compound  symmetry  functional  energy of formation [eV per atom]
BaLa2In2S7  #55  PBEsol  -1.59
Sr3Cu2Sc2O5S2  #139  rVV10  -2.57